We ran DFT-r2SCAN on Ta3VGa4 intermetallic (No. 8) and found that its average volume per atom is 15.7 Å³ per atom.
When Zn2HfSnO6 (zinc hafnium tin oxide) (No. 14) is calculated with DFT-PBEsol, the me* is 0.27 mₑ.
We ran DFT-HSE06 on ordered Sc0.75Ga0.25N (No. 65) and found that its calculated band-gap energy is 1.58 eV.
We ran DFT-PBEsol on SrRu2O6 (P-31m) and found that its average volume per atom is 13.4 Å³ per atom.
When MgWF6 (Fm-3m) is calculated with PET-MAD-S 1.6 (machine-learned potential), the average volume per atom is 15.3 Å³ per atom.
When β-cristobalite SiO2 (I-42d) (+4.5% biaxial strain in the (110) plane) is calculated with DFT-r2SCAN, the strain energy is 16.68 meV per atom and the ⟨σ∥⟩ (tension positive) is 3.814 GPa.
When In3Bi2 intermetallic (No. 164) is calculated with LDA (VWN), the density of states within about 0.2 eV of the Fermi energy is 0.386 states/eV per atom.
When WTaGeSi3 (No. 99) is calculated with PET-MAD-S 1.6 (machine-learned potential), the bulk modulus is 176 GPa.
We ran DFT-PBEsol on AlHf4SiC2 (No. 187) and found that its formation energy is -0.80 eV atom⁻¹.
When ScMg2Sb (scandium magnesium antimonide) (No. 123) is calculated with rev-vdW-DF2 (remark: doubtful: it includes the strain energy of another functional's geometry), the formation energy is -0.38 eV atom⁻¹.
When K2ZrBr5I (I4mm) is calculated with DFT-HSE06, the formation energy is -1.74 eV atom⁻¹.
We ran DFT-r2SCAN on SrMgAu2Si2 (strontium magnesium gold silicide) (No. 164) (in the unit cell of SrMgCu2Si2) and found that its frequency of the lowest Γ-point optical mode (negative values denote imaginary frequencies) is 67.76 cm-1.
We ran DFT-HSE06 on lithium metatitanate (Li2TiO3) (No. 65) and found that its calculated band-gap energy is 3.68 eV.
We ran DFT-PBEsol on MoNi2Al intermetallic (No. 123) and found that its c13 is 180.9 GPa, its c33 is 263.3 GPa, its c44 is 156.3 GPa, its νH is 0.300, its polycrystalline longitudinal elastic wave velocity vl is 6.491 km/s and its transverse elastic wave velocity in the polycrystal is 3.472 km/s.
When ordered ZrIn0.5Al0.5 (No. 123) is calculated with PET-MAD-S 1.6 (machine-learned potential), the bulk modulus is 93 GPa.
When Hf4P (Pm-3m) is calculated with DFT-HSE06, the νH is 0.261, the polycrystalline longitudinal elastic wave velocity vl is 4.513 km/s, the transverse elastic wave velocity in the polycrystal is 2.568 km/s and the Debye characteristic temperature from elastic data is 300.6 K.